MACE-MPA-0 (machine-learned potential) gives NbAlN (space group P4/nmm) (remark: doubtful: the cell is unstable against strain in DFT) a bulk modulus B_0 of 208 GPa.
r2SCAN predicts that MnTa3B4 (space group Pmm2) (on the lattice of TiTa3B4) has a theoretical VBM–CBM gap of 0.00 eV.
MACE-MPA-0 (machine-learned potential) predicts that pseudobrookite Sc2TiO5 (+0.8% biaxial strain in the (001) plane) has an average volume per atom of 13.0 Å³/atom.
r2SCAN gives Lu4InGaN2 (space group P-6m2) (on the lattice of Y4InGaN2) an elastic stiffness c33 of 132.8 GPa, an elastic stiffness c44 of 54.33 GPa, a Voigt-Reuss-Hill Poisson ratio ν_VRH of 0.194, a longitudinal wave speed c_L in a polycrystal of 3.872 km s⁻¹, an aggregate shear-wave velocity V_S of 2.386 km s⁻¹ and a Debye temperature Θ_D from the average sound velocity of 286.4 K.
PBEsol gives KBrCl6 (space group C2/m) (+3% shear strain between [100] and [010]) (remark: doubtful: it relaxed to a cell whose proportions differ from the given one's by over 8%) a theoretical VBM–CBM gap of 1.76 eV.
LAK gives ruthenocene (C10H10Ru) (+1.5% shear strain between [100] and [001]) an electron effective mass m* of 1.19 mₑ.
rev-vdW-DF2 gives PdWS2Se2 (space group P-3m1) a density of states within about 0.2 eV of the Fermi energy of 0.293 states/eV per atom.
r2SCAN+rVV10 gives SnAsS3 (space group C2/m) a strong-absorption onset (α = 10 μm⁻¹) of 2.054 eV, a R at 589 nm of 37.98 %, a refractive index at a wavelength of 589 nm of 4.129 and an extinction coefficient κ (λ = 193 nm) of 1.777.
PET-OMat-S (machine-learned potential) predicts that Nb2Ni2GeSi (space group Pmc2_1) (remark: without LO-TO splitting) has a highest-frequency Γ mode without LO–TO splitting of 399 cm-1.
PBEsol gives Mg2Cd2S3Se (space group Cmm2) a static dielectric constant ε_0 of 8.2.
MEAM (force field) gives CoPd2 (space group Immm) (+1.5% biaxial strain in the (001) plane) an average volume per atom of 13.6 Å³/atom.
HSE03 predicts that NbW5Mo (space group Fmm2) (+2% biaxial strain in the (010) plane) has a theoretical VBM–CBM gap of 0.00 eV.
SevenNet-0 (machine-learned potential) gives Cr3Rh7 (space group C2/m) (remark: not the ground state; without LO-TO splitting) a highest-frequency Γ mode without LO–TO splitting of 220 cm-1.
r2SCAN predicts that YFeCd5 (space group P4/mmm) (remark: not the ground state) has an average volume per atom of 22.4 Å³/atom.
MS1 predicts that C4H24F12N12Zr2 (space group P-1) (remark: doubtful: the cell may not be fully relaxed) has a theoretical VBM–CBM gap of 5.63 eV.
LAK predicts that InAl4AsPSb3 (space group P1) (P1 order with 60% unlike pairs) (remark: doubtful: it includes the strain energy of another functional's geometry) has an E_f of -0.34 eV atom⁻¹.